Calculated properties

crystal; space group; method; E_mix (ref. PdSe and PdS, both P42/m) [meV per atom]
Pd4SeS3; P-1; DFT (PBEsol); 2.930